Relaxed structures from a DFT study of an N vacancy near the interface of HfO2 on GaN(0001)

They can include metastable forms and reference structures, such as a clean host or a free molecule. Learned potentials proposed many of the starting structures, and made any amorphous part.

A periodic cell (Ga75H4Hf36N74O73, charge -1), relaxed in r2SCAN:
262
Lattice="11.4785 0 0 -0.4415 11.47 0 0.3635 -0.1144 23.3649" pbc="T T T"
N 10.209 7.895 0.046
N 6.705 0.44 0.081
N 8.947 2.639 0.089
N 5.766 3.414 0.076
N 2.551 4.023 0.129
N 10.98 4.763 0.136
N 4.859 6.421 0.143
N 1.811 7.065 0.124
N 0.991 10.316 0.053
N 0.57 1.657 0.167
N 6.976 8.664 0.199
N 4.138 9.359 0.222
N 7.994 5.665 0.268
N 9.318 10.966 0.299
N 3.663 1.015 0.371
Ga 0.516 8.488 0.63
Ga 4.361 4.602 0.739
Ga 8.797 9.112 0.699
Ga 8.471 0.88 0.786
Ga 10.729 2.967 0.836
Ga 7.537 3.819 0.788
Ga 1.252 5.321 0.839
Ga 9.827 6.136 0.817
Ga 2.787 10.628 0.765
Ga 5.387 1.659 0.874
Ga 2.243 2.24 0.914
Ga 3.505 7.628 0.938
Ga 5.811 10.094 0.863
Ga 6.615 6.886 0.954
Ga -0.347 11.443 0.954
N 0.413 8.517 2.563
N 4.447 4.592 2.726
N 8.838 9.18 2.696
N 0.043 0.012 2.85
N 8.453 0.797 2.751
N 5.377 1.56 2.804
N 2.27 2.293 2.841
N 10.683 3.064 2.806
N 7.574 3.84 2.756
N 1.368 5.403 2.801
N 9.775 6.129 2.769
N 5.785 9.986 2.815
N 2.722 10.688 2.751
N 6.648 6.877 2.853
N 3.502 7.624 2.87
Ga 10.188 7.942 3.341
Ga 6.7 0.282 3.437
Ga 3.607 0.996 3.413
Ga 8.911 2.569 3.418
Ga 5.799 3.352 3.406
Ga 2.694 4.105 3.424
Ga 8.022 5.614 3.434
Ga 7.108 8.687 3.418
Ga 0.952 10.195 3.384
Ga 9.299 10.943 3.396
Ga 0.502 1.793 3.47
Ga 11.116 4.865 3.457
Ga 4.862 6.356 3.451
Ga 1.628 7.274 3.515
Ga 4.013 9.404 3.451
N 10.169 7.912 5.314
N 0.944 10.208 5.339
N 6.704 0.207 5.379
N 3.626 0.952 5.363
N 0.513 1.778 5.408
N 8.949 2.547 5.382
N 5.853 3.28 5.358
N 2.771 4.01 5.367
N 11.237 4.898 5.42
N 8.066 5.588 5.383
N 4.989 6.307 5.382
N 7.128 8.65 5.372
N 3.99 9.275 5.407
N 9.326 10.942 5.351
Ga 0.572 8.311 5.724
Ga 11.536 -0.022 5.99
Ga 8.473 0.746 6.008
Ga 5.388 1.49 5.975
Ga 2.302 2.246 5.984
Ga 10.727 3.103 6.04
Ga 7.612 3.807 6.001
Ga 4.525 4.54 5.999
Ga 9.842 6.124 6.002
Ga 6.72 6.863 6.012
Ga 8.891 9.167 6.015
Ga 5.768 9.87 6.009
Ga 2.723 10.626 5.99
Ga 1.64 5.463 6.089
Ga 3.493 7.38 6.091
N 0.542 8.335 7.843
N 11.554 -0.032 7.946
N 5.403 1.478 7.919
N 2.304 2.248 7.936
N 2.739 10.656 7.943
N 8.484 0.716 7.966
N 10.694 3.037 8.016
N 7.61 3.789 7.958
N 4.52 4.551 7.952
N 9.804 6.089 7.972
N 6.708 6.861 7.98
N 8.915 9.149 7.976
N 5.824 9.898 7.96
N 1.408 5.294 8.069
N 3.631 7.61 8.06
Ga 3.636 0.975 8.537
Ga 5.833 3.255 8.542
Ga 0.957 10.13 8.505
Ga 6.712 0.201 8.584
Ga 0.555 1.734 8.594
Ga 8.917 2.493 8.58
Ga 2.762 4.019 8.573
Ga 11.118 4.834 8.648
Ga 8.036 5.588 8.585
Ga 4.946 6.33 8.628
Ga 1.845 7.104 8.61
Ga 10.253 7.875 8.585
Ga 7.152 8.648 8.639
Ga 4.068 9.395 8.607
Ga 9.372 10.918 8.632
N 6.719 0.185 10.537
N 3.661 0.987 10.466
N 5.836 3.233 10.472
N 2.793 4.01 10.513
N 8.001 5.573 10.54
N 0.948 10.17 10.466
N 0.583 1.748 10.577
N 8.911 2.465 10.559
N 4.908 6.33 10.598
N 1.811 7.104 10.615
N 10.21 7.868 10.571
N 7.135 8.663 10.599
N 4.05 9.407 10.572
N 9.392 10.922 10.601
N 11.116 4.841 10.674
Ga 2.389 2.243 11.136
Ga 10.689 3.014 11.079
Ga 7.571 3.769 11.051
Ga 4.551 4.504 11.142
Ga 1.486 5.26 11.132
Ga 0.481 8.433 11.116
Ga 2.713 10.696 11.075
Ga 11.598 -0.045 11.237
Ga 8.459 0.653 11.173
Ga 5.413 1.47 11.164
Ga 6.694 6.878 11.162
Ga 3.584 7.641 11.19
Ga 9.724 6.115 11.293
Ga 8.906 9.142 11.332
Ga 5.788 9.926 11.279
O 10.597 2.787 12.934
O 7.52 3.659 12.922
H 8.899 9.224 12.884
O 2.496 11.012 12.86
O 5.374 1.258 12.971
O 2.519 2.361 13.035
O 4.824 4.192 12.97
O 2.079 5.242 12.956
O 6.428 6.879 13.007
O 0.624 8.617 12.995
O 0.334 0.064 13.118
O 8.309 0.59 13.104
O 9.257 6.245 13.07
O 3.394 7.855 13.086
O 5.648 9.915 13.142
Hf 8.815 2.451 13.905
Hf 1.538 7.029 13.878
Hf 0.698 1.913 13.98
Hf 6.456 5.08 14.097
Hf 3.914 0.814 14.161
Hf 5.14 8.017 14.188
Hf 1.225 10.179 14.334
Hf 3.357 4.331 14.35
O 4.711 6.018 14.62
Hf 6.874 11.066 14.636
O 11.437 5.968 14.676
Hf 9.427 6.18 15.007
O 6.816 8.986 14.982
O 8.941 4.096 15.052
O 1.865 0.79 15.163
O 1.486 3.395 15.2
O 3.08 10.436 15.163
O 10.457 1.825 15.36
O 2.416 5.9 15.424
O 5.56 0.381 15.549
O 7.747 1.702 15.528
O 3.976 2.515 15.466
O 1.453 8.263 15.469
O 7.432 6.308 15.59
O 6.023 4.081 15.785
O 11.321 10.146 15.796
O 8.541 10.71 15.873
O 4.29 8.364 16.115
O 9.687 7.929 16.226
Hf 0.689 4.933 16.321
Hf 10.709 0.169 16.668
Hf 5.995 2.21 16.706
Hf 7.827 8.825 16.664
Hf 9.349 3.124 16.906
O 9.976 5.253 16.854
Hf 4.184 10.376 16.853
Hf 2.508 2.202 17.044
Hf 2.974 7.113 16.999
O 6.229 10.166 17.125
Hf -0.008 8.576 17.18
O 4.636 5.836 17.309
O 2.415 4.337 17.368
Hf 6.66 5.451 17.427
O 0.727 6.582 17.497
O 0.838 1.182 17.56
O 7.526 3.444 17.598
O 11.373 3.574 17.586
O 3.545 0.505 17.704
O 6.862 7.503 17.914
O 2.048 8.899 17.854
O 9.784 1.419 18.033
O 4.411 2.82 18.111
O 10.626 10.196 18.187
O 6.109 0.915 18.356
O 8.183 9.566 18.664
Hf 3.805 4.722 18.817
Hf 10.371 5.629 18.848
O 8.4 5.813 18.81
O 4.421 9.811 18.84
O 3.066 6.72 19.064
O 10.462 7.656 19.093
Hf 11.516 2.264 19.192
Hf 6.366 10.559 19.158
O 2.109 2.717 19.331
O 5.85 4.843 19.258
Hf 4.3 1.143 19.627
O 10.047 3.724 19.617
Hf 7.865 7.585 19.733
Hf 2.838 8.92 19.709
Hf 9.636 10.478 19.938
O 11.369 0.577 20.318
O 2.347 10.74 20.319
O 8.341 0.159 20.427
O 6.417 8.922 20.454
O 5.688 0.046 20.74
O 5.525 2.496 20.702
O 1.363 5.119 20.739
O 1.35 7.891 20.841
O 3.895 4.697 20.972
O 10.04 5.904 21.046
O 9.028 8.741 20.977
O 3.985 7.928 21.121
Hf 6.134 4.399 21.175
O 6.857 6.457 21.193
O 11.17 9.862 21.203
O 2.944 1.5 21.334
O 11.637 2.868 21.279
O 7.916 3.404 21.261
Hf 10.832 7.831 21.274
Hf 2.636 6.438 21.448
Hf 7.072 1.323 21.489
Hf 2.099 3.349 21.48
Hf 1.443 -0.047 21.59
Hf 9.964 3.933 21.664
Hf 5.745 8.04 22.093
H 8.25 5.785 22.642
H 3.971 1.004 22.718
H 9.767 10.872 22.651

A periodic cell (Ga75H4Hf36N74O73, net moment 1 μB), relaxed in r2SCAN:
262
Lattice="11.4785 0 0 -0.4415 11.47 0 0.3635 -0.1144 23.3649" pbc="T T T"
N 6.711 0.427 0.082
N 8.949 2.62 0.087
N 5.771 3.393 0.079
N 2.558 3.998 0.121
N 10.979 4.743 0.144
N 4.874 6.4 0.134
N 1.822 7.045 0.123
N 10.228 7.883 0.068
N 0.994 10.285 0.081
N 0.567 1.62 0.179
N 6.985 8.649 0.203
N 4.15 9.35 0.224
N 8.001 5.651 0.269
N 9.323 10.944 0.312
N 3.666 0.995 0.372
Ga 0.535 8.46 0.646
Ga 4.366 4.584 0.724
Ga 8.805 9.093 0.704
Ga 8.477 0.862 0.782
Ga 10.731 2.938 0.825
Ga 7.541 3.802 0.781
Ga 1.256 5.292 0.804
Ga 9.829 6.122 0.817
Ga 2.793 10.611 0.763
Ga 5.391 1.641 0.871
Ga 2.243 2.219 0.901
Ga 6.62 6.873 0.946
Ga 3.527 7.615 0.904
Ga 5.824 10.084 0.851
Ga -0.343 11.412 0.969
N 0.455 8.46 2.623
N 4.445 4.582 2.722
N 8.859 9.155 2.708
N 8.462 0.777 2.751
N 5.38 1.549 2.804
N 2.269 2.277 2.836
N 10.682 3.033 2.799
N 7.575 3.826 2.754
N 1.361 5.361 2.781
N 9.775 6.114 2.774
N 3.529 7.619 2.85
N 5.804 9.977 2.809
N 2.726 10.677 2.756
N 6.652 6.865 2.851
N -0.385 11.446 2.868
Ga 6.707 0.276 3.431
Ga 3.609 0.988 3.407
Ga 8.907 2.55 3.411
Ga 5.799 3.342 3.397
Ga 2.697 4.083 3.406
Ga 11.097 4.832 3.43
Ga 8.018 5.599 3.427
Ga 4.872 6.341 3.434
Ga 1.699 7.19 3.419
Ga 10.202 7.916 3.355
Ga 7.12 8.674 3.412
Ga 4.034 9.411 3.425
Ga 0.969 10.167 3.399
Ga 9.304 10.925 3.401
Ga 0.504 1.769 3.463
N 10.21 7.889 5.331
N 6.705 0.219 5.375
N 3.614 0.974 5.36
N 0.511 1.762 5.404
N 8.93 2.537 5.377
N 5.828 3.296 5.354
N 2.735 4.056 5.363
N 11.177 4.865 5.398
N 8.037 5.589 5.38
N 4.938 6.332 5.377
N 7.138 8.645 5.37
N 4.014 9.327 5.387
N 0.96 10.161 5.357
N 9.331 10.929 5.357
Ga 0.546 8.329 5.885
Ga 8.472 0.74 6.011
Ga 5.383 1.5 5.973
Ga 2.289 2.262 5.984
Ga 10.699 3.068 6.037
Ga 7.595 3.803 5.999
Ga 4.502 4.556 5.998
Ga 9.809 6.108 6.007
Ga 6.7 6.867 6.012
Ga 8.899 9.156 6.02
Ga 5.795 9.891 6.007
Ga 2.729 10.653 5.995
Ga 11.098 11.433 5.994
Ga 1.503 5.41 6.054
Ga 3.542 7.511 6.061
N 11.55 -0.028 7.946
N 5.396 1.485 7.914
N 2.294 2.261 7.93
N 4.506 4.561 7.944
N 0.522 8.351 7.899
N 2.732 10.666 7.942
N 8.48 0.717 7.965
N 10.686 3.041 8.009
N 7.6 3.792 7.952
N 1.397 5.318 8.022
N 9.791 6.093 7.972
N 6.692 6.866 7.974
N 3.606 7.618 8.019
N 8.909 9.149 7.978
N 5.817 9.902 7.955
Ga 3.63 0.99 8.539
Ga 5.823 3.263 8.54
Ga 0.954 10.156 8.536
Ga 6.705 0.208 8.587
Ga 0.547 1.74 8.597
Ga 8.907 2.497 8.583
Ga 2.75 4.033 8.564
Ga 11.105 4.838 8.648
Ga 8.019 5.589 8.587
Ga 4.93 6.338 8.619
Ga 1.835 7.111 8.625
Ga 10.225 7.873 8.617
Ga 7.142 8.653 8.641
Ga 4.061 9.407 8.608
Ga 9.366 10.921 8.639
N 6.711 0.193 10.535
N 3.653 0.997 10.464
N 5.826 3.244 10.466
N 2.779 4.024 10.499
N 7.991 5.579 10.537
N 0.943 10.18 10.48
N 0.575 1.754 10.573
N 8.903 2.472 10.556
N 4.894 6.342 10.584
N 1.806 7.11 10.608
N 10.201 7.872 10.586
N 7.128 8.67 10.595
N 4.042 9.41 10.563
N 9.387 10.926 10.604
N 11.112 4.848 10.662
Ga 2.38 2.253 11.136
Ga 10.682 3.018 11.079
Ga 7.561 3.775 11.054
Ga 4.54 4.514 11.138
Ga 1.478 5.267 11.144
Ga 0.474 8.44 11.126
Ga 2.711 10.707 11.081
Ga 11.59 -0.034 11.249
Ga 8.451 0.659 11.175
Ga 5.406 1.481 11.165
Ga 6.684 6.885 11.159
Ga 3.577 7.648 11.199
Ga 9.713 6.116 11.299
Ga 8.894 9.149 11.342
Ga 5.782 9.934 11.279
O 10.597 2.794 12.931
O 7.516 3.665 12.921
H 8.884 9.231 12.893
O 2.497 11.022 12.862
O 5.372 1.269 12.969
O 2.511 2.377 13.03
O 4.817 4.206 12.961
O 2.075 5.255 12.956
O 6.419 6.887 12.999
O 0.624 8.623 12.998
O 0.332 0.075 13.123
O 8.308 0.599 13.1
O 9.253 6.241 13.072
O 3.391 7.863 13.085
O 5.641 9.921 13.137
Hf 8.814 2.459 13.907
Hf 1.536 7.038 13.89
Hf 0.697 1.925 13.987
Hf 6.456 5.089 14.096
Hf 3.917 0.821 14.165
Hf 5.14 8.027 14.19
Hf 1.227 10.191 14.339
Hf 3.358 4.34 14.352
O 4.711 6.025 14.619
Hf 6.876 11.077 14.635
O 11.438 5.976 14.68
Hf 9.429 6.186 15.011
O 6.817 8.997 14.979
O 8.941 4.103 15.054
O 1.873 0.8 15.161
O 1.485 3.406 15.203
O 3.083 10.442 15.164
O 10.458 1.837 15.365
O 2.418 5.91 15.43
O 5.562 0.387 15.549
O 7.748 1.704 15.523
O 3.978 2.527 15.46
O 1.452 8.274 15.477
O 7.432 6.318 15.583
O 6.027 4.089 15.784
O 11.324 10.158 15.8
O 8.544 10.72 15.871
O 4.292 8.371 16.116
O 9.692 7.938 16.226
Hf 0.693 4.944 16.328
Hf 10.708 0.176 16.674
Hf 6.002 2.217 16.705
Hf 7.831 8.836 16.659
Hf 9.358 3.134 16.907
O 9.977 5.26 16.855
Hf 4.188 10.384 16.854
Hf 2.516 2.208 17.042
Hf 2.979 7.123 17.006
O 6.234 10.17 17.127
Hf -0.006 8.586 17.18
O 4.646 5.85 17.311
O 2.421 4.343 17.369
Hf 6.672 5.457 17.424
O 0.724 6.592 17.51
O 0.839 1.199 17.555
O 7.532 3.446 17.594
O 11.376 3.598 17.608
O 3.547 0.51 17.704
O 6.884 7.505 17.911
O 2.055 8.905 17.858
O 9.792 1.429 18.039
O 4.419 2.825 18.105
O 10.636 10.203 18.195
O 6.112 0.92 18.355
O 8.195 9.574 18.663
Hf 3.819 4.726 18.807
O 8.408 5.801 18.815
O 4.426 9.826 18.844
Hf 10.383 5.621 18.854
O 3.071 6.724 19.074
O 10.431 7.653 19.108
Hf 11.522 2.263 19.194
Hf 6.376 10.566 19.157
O 2.127 2.713 19.33
O 5.861 4.845 19.253
Hf 4.307 1.145 19.625
O 10.053 3.719 19.63
Hf 7.898 7.588 19.719
Hf 2.845 8.936 19.712
Hf 9.64 10.483 19.946
O 11.382 0.577 20.322
O 2.344 10.744 20.331
O 8.349 0.166 20.428
O 6.432 8.923 20.443
O 5.696 0.051 20.742
O 5.529 2.502 20.699
O 1.356 5.122 20.724
O 1.345 7.901 20.835
O 3.896 4.704 20.963
O 9.031 8.75 20.994
O 10.048 5.901 21.062
O 3.99 7.938 21.127
Hf 6.146 4.403 21.164
O 6.875 6.461 21.184
O 11.169 9.867 21.225
O 2.95 1.496 21.343
O 11.658 2.866 21.288
O 7.921 3.409 21.267
Hf 10.832 7.834 21.28
Hf 2.122 3.351 21.449
Hf 2.632 6.443 21.416
Hf 7.077 1.327 21.491
Hf 1.44 -0.045 21.604
Hf 9.973 3.928 21.666
Hf 5.767 8.032 22.067
H 8.259 5.772 22.643
H 3.977 0.984 22.718
H 9.783 10.842 22.665

A periodic cell (Ga75H4Hf36N74O73, charge -4, net moment 1 μB), relaxed in r2SCAN:
262
Lattice="11.4785 0 0 -0.4415 11.47 0 0.3635 -0.1144 23.3649" pbc="T T T"
N 8.911 2.556 0.018
N 10.932 4.688 0.034
N 4.918 6.281 0.005
N 1.797 7.003 0.006
N 6.705 0.387 0.08
N 5.786 3.301 0.06
N 2.594 3.877 0.066
N 10.236 7.853 0.1
N 4.167 9.316 0.133
N 0.991 10.218 0.096
N 0.543 1.522 0.151
N 6.99 8.585 0.187
N 7.998 5.599 0.253
N 9.307 10.881 0.346
N 3.658 0.923 0.351
Ga 4.353 4.5 0.71
Ga 1.278 5.216 0.652
Ga 0.571 8.378 0.725
Ga 8.467 0.804 0.786
Ga 10.71 2.871 0.758
Ga 7.54 3.75 0.78
Ga 9.83 6.075 0.81
Ga 3.523 7.533 0.775
Ga 8.794 9.036 0.764
Ga 5.831 10.029 0.823
Ga 2.792 10.54 0.761
Ga 5.375 1.569 0.893
Ga 2.232 2.16 0.873
Ga 6.601 6.818 0.935
Ga -0.347 11.324 1.002
N 1.316 5.211 2.581
N 10.649 2.942 2.726
N 7.559 3.783 2.747
N 4.425 4.543 2.698
N 9.762 6.066 2.747
N 3.614 7.597 2.669
N 0.533 8.329 2.689
N 8.882 9.089 2.741
N 2.722 10.629 2.741
N 8.458 0.727 2.75
N 5.362 1.51 2.816
N 2.25 2.21 2.815
N 6.649 6.818 2.839
N 5.832 9.948 2.771
N -0.375 11.359 2.891
Ga 6.699 0.237 3.434
Ga 3.58 0.939 3.418
Ga 8.89 2.503 3.41
Ga 5.769 3.318 3.402
Ga 2.642 4.052 3.379
Ga 11.086 4.757 3.356
Ga 8.013 5.566 3.433
Ga 4.839 6.329 3.426
Ga 10.266 7.847 3.407
Ga 7.123 8.627 3.42
Ga 4.049 9.364 3.377
Ga 9.305 10.871 3.424
Ga 0.487 1.707 3.453
Ga 1.848 6.968 3.53
Ga 0.986 10.049 3.455
N 10.972 4.723 5.306
N 4.103 9.486 5.321
N 6.7 0.248 5.377
N 3.569 1 5.37
N 0.475 1.721 5.4
N 8.859 2.496 5.374
N 5.763 3.322 5.358
N 2.627 4.107 5.35
N 7.975 5.593 5.386
N 4.831 6.398 5.377
N 10.255 7.864 5.363
N 7.139 8.635 5.379
N 0.947 10.087 5.398
N 9.315 10.903 5.38
Ga 1.227 5.591 5.838
Ga 3.321 7.736 5.909
Ga 8.456 0.717 6.019
Ga 5.347 1.51 5.964
Ga 2.24 2.308 5.974
Ga 10.634 3.005 6.022
Ga 7.549 3.802 5.989
Ga 4.396 4.612 5.975
Ga 9.789 6.093 5.992
Ga 6.614 6.866 6.005
Ga 8.931 9.103 6.02
Ga 5.819 9.919 5.998
Ga 2.704 10.646 5.982
Ga 11.11 11.371 5.993
Ga 0.746 8.105 6.119
N 5.379 1.489 7.919
N 2.27 2.26 7.937
N 4.477 4.563 7.941
N 11.53 -0.024 7.966
N 8.464 0.711 7.985
N 10.655 3.034 8.016
N 7.574 3.788 7.957
N 1.373 5.308 8.048
N 9.766 6.087 7.989
N 6.671 6.861 7.985
N 3.592 7.619 8.033
N 8.884 9.14 7.999
N 5.802 9.91 7.964
N 2.712 10.668 7.955
N 0.457 8.39 8.141
Ga 3.608 0.988 8.527
Ga 5.791 3.275 8.533
Ga 2.707 4.051 8.547
Ga 6.685 0.21 8.588
Ga 0.522 1.746 8.592
Ga 8.884 2.498 8.585
Ga 11.104 4.843 8.638
Ga 8.001 5.586 8.587
Ga 4.89 6.352 8.598
Ga 1.817 7.101 8.608
Ga 7.117 8.651 8.633
Ga 4.036 9.39 8.595
Ga 0.936 10.175 8.586
Ga 9.353 10.91 8.646
Ga 10.184 7.864 8.68
N 6.702 0.203 10.549
N 3.644 1 10.467
N 5.818 3.249 10.478
N 2.78 4.023 10.516
N 0.935 10.213 10.543
N 0.557 1.764 10.59
N 8.889 2.48 10.57
N 7.978 5.579 10.562
N 4.886 6.34 10.599
N 7.109 8.677 10.604
N 4.032 9.425 10.578
N 9.373 10.93 10.63
N 11.093 4.856 10.703
N 1.797 7.113 10.669
N 10.159 7.868 10.671
Ga 2.371 2.259 11.125
Ga 10.667 3.031 11.09
Ga 7.549 3.777 11.078
Ga 1.473 5.27 11.145
Ga 0.459 8.448 11.12
Ga 2.706 10.717 11.102
Ga 8.443 0.674 11.187
Ga 5.392 1.487 11.165
Ga 4.532 4.521 11.151
Ga 6.666 6.889 11.152
Ga 3.572 7.655 11.19
Ga 11.574 -0.019 11.276
Ga 5.769 9.941 11.276
Ga 9.692 6.107 11.357
Ga 8.864 9.158 11.375
H 8.812 9.274 12.928
O 2.512 11.025 12.895
O 5.368 1.28 12.976
O 2.522 2.355 13.026
O 10.588 2.803 12.954
O 7.546 3.683 12.964
O 4.851 4.232 12.986
O 2.12 5.267 12.973
O 6.441 6.923 13.008
O 0.624 8.657 13.02
O 8.321 0.634 13.12
O 9.213 6.201 13.147
O 3.419 7.896 13.101
O 5.655 9.944 13.149
O 0.325 0.093 13.158
Hf 1.572 7.072 13.862
Hf 0.711 1.955 13.982
Hf 8.83 2.48 13.976
Hf 6.499 5.132 14.117
Hf 3.912 0.852 14.181
Hf 5.171 8.067 14.19
Hf 3.401 4.383 14.379
Hf 1.23 10.21 14.359
O 4.751 6.062 14.636
Hf 6.884 11.11 14.646
O 11.471 6.01 14.671
O 6.841 9.024 15
Hf 9.475 6.191 15.078
O 1.859 0.841 15.184
O 1.504 3.46 15.151
O 8.982 4.113 15.155
O 3.065 10.497 15.214
O 10.473 1.872 15.408
O 2.455 5.972 15.423
O 7.722 1.684 15.517
O 3.984 2.552 15.473
O 1.486 8.3 15.477
O 5.558 0.408 15.56
O 7.478 6.338 15.613
O 6.065 4.116 15.798
O -0.147 10.168 15.828
O 8.562 10.752 15.874
O 4.325 8.443 16.107
Hf 0.756 4.976 16.31
O 9.714 7.964 16.254
Hf 10.732 0.203 16.686
Hf 6.021 2.241 16.724
Hf 7.853 8.886 16.686
O 10.131 5.275 16.919
Hf 4.201 10.44 16.887
Hf 9.44 3.213 17.026
Hf 3.009 7.205 16.989
Hf 2.503 2.228 17.071
Hf 0.011 8.621 17.23
O 6.252 10.204 17.15
O 2.507 4.374 17.299
O 4.724 5.943 17.298
Hf 6.764 5.488 17.468
O 0.779 6.632 17.52
O 0.864 1.141 17.576
O 7.567 3.453 17.614
O 11.548 3.545 17.556
O 3.554 0.551 17.735
O 6.918 7.544 17.929
O 2.08 8.967 17.872
O 9.823 1.446 18.072
O 4.453 2.862 18.105
O 10.64 10.232 18.223
O 6.114 0.941 18.356
Hf 3.89 4.783 18.728
O 8.211 9.639 18.676
O 8.516 5.849 18.764
Hf 10.666 5.682 18.947
O 4.441 9.851 18.861
O 3.08 6.774 19.019
O 10.46 7.707 19.103
Hf 11.556 2.272 19.193
Hf 6.382 10.6 19.197
O 2.16 2.676 19.264
O 5.902 4.889 19.267
O 10.055 3.742 19.519
Hf 4.283 1.215 19.673
Hf 7.978 7.569 19.701
Hf 2.868 8.97 19.757
Hf 9.636 10.548 19.974
O 1.099 5.197 20.227
O 11.437 0.597 20.32
O 6.441 8.928 20.432
O 2.399 10.778 20.412
O 8.352 0.227 20.463
O 5.515 2.564 20.711
O 5.701 0.116 20.759
O 3.809 4.732 20.825
O 1.262 8.002 20.753
O 10.032 5.954 21.046
O 9.031 8.795 20.991
O 6.935 6.465 21.134
O 3.958 7.859 21.121
O 11.636 2.909 21.243
O 7.892 3.494 21.248
Hf 6.104 4.479 21.214
Hf 2.447 6.403 21.224
O 11.118 9.947 21.311
O 2.92 1.588 21.352
Hf 2.096 3.491 21.367
Hf 10.81 7.918 21.353
Hf 7.063 1.404 21.547
Hf 9.943 3.958 21.617
Hf 1.454 0.009 21.673
Hf 5.752 8.002 22.026
H 8.247 5.731 22.631
H 3.997 0.934 22.701
H 9.795 10.749 22.702
